DFT results

Mg3Au intermetallic (P63/mmc, no. 194) by RPBE (remark: +0.40 eV on another face) -> adsorption energy of H less that of CO by RPBE 0.20 eV